{"formula": "clean silicon (111) surface with a 2×2 array of adatoms", "case": "reaction B2H6(g) → BH3* + BH3(g) (dissociative adsorption; one BH3 stays on the Si rest atom) at an adatom and the nearest rest atom (bare Si and bare Si), 1.54 nm² cell", "xc": "r2SCAN+rVV10", "B-Si internuclear distance across the new bond in the optimized product structure [Å]": 2.01}